DFT results

Si in Fd3̄m, substitutional Zn on the Si site at the 90° Shockley partial dislocation, Burgers vector 1/6⟨112⟩, line along ⟨110⟩, glide plane (111), core structure: glide set, with the double-period reconstruction, one defect per 15.4 Å of line
functional: r²SCAN
d_min(Zn–X) in bulk, X = any neighboring atom, charge state -1: 2.34 Å
Lowdin charge of Zn, bulk defect in charge state -1: 1.25 e
local magnetic moment of Zn in the bulk host, charge state -1 (Hirshfeld partitioning): 0.12 μ_B

GaSb in F4̄3m, Zn interstitial at the Ga-core 90° Shockley partial dislocation, Burgers vector 1/6⟨112⟩, line along ⟨110⟩, glide plane (111), core structure: glide set, with the double-period reconstruction, one defect per 17.3 Å of line
functional: r²SCAN
nearest-neighbor distance of Zn at the dislocation core, charge state 0: 2.64 Å
q_Löwdin(Zn) at the dislocation core, defect charge q = 0: 1.17 e
distance r from the core center, most stable site, charge state 0: 3.4 Å
excess Voronoi cell volume in the defect-free core at its preferred segregation site (charge state 0): 2.7 %

an extra Zn atom in hydrogenated amorphous silicon, with 10% H, charge +2, mean over cells' lowest sites
functional: r²SCAN
remark: this method missed its lab check; a learned potential made the glass; charge or spin leaves the guest in some cells
separation of the zinc atom from its closest neighbor: 2.22 Å

AlP in F-43m, Zn on Al's site at the Al core of the 30° Shockley partial, Burgers vector 1/6⟨112⟩, line along ⟨110⟩, glide plane (111), core structure: glide set, with its core atoms paired along the line, one defect per 15.5 Å of line
functional: r²SCAN
nearest-neighbor distance of Zn at the dislocation core, charge state +1: 2.28 Å
q_Löwdin(Zn) at the dislocation core, defect charge q = +1: 1.24 e
distance r from the core center, most stable site, charge state +1: 0.6 Å
excess Voronoi cell volume in the defect-free core at its preferred segregation site (charge state +1): 3.0 %

GaP in F4̄3m, Zn substituting for Ga at the P core of the Lomer edge dislocation, Burgers vector 1/2⟨110⟩, line along ⟨110⟩, glide plane (001), core structure: 5/7 ring, one defect per 15.4 Å of line
functional: r²SCAN
remark: the crystal between the cell's cores is strongly sheared
d_min(Zn–X) in bulk, X = any neighboring atom, charge state -1: 2.35 Å
Lowdin charge of Zn, bulk defect in charge state -1: 1.29 e